{"compound": "LiZr3", "space_group": "I4/mmm", "method": "GGA-PBEsol", "density of states within about 0.4 eV of the Fermi level [states/eV per atom]": 1.019}